Calculated properties

## Y4H11F (Cm)
r2SCAN results
Y-site bond length averaged over the 11 nearest neighbours: 2.292 angstrom